* α-cristobalite SiO2 in P41212: rigid-ion Morse (force field) energy relative to the Fd-3m phase -15.90 meV atom⁻¹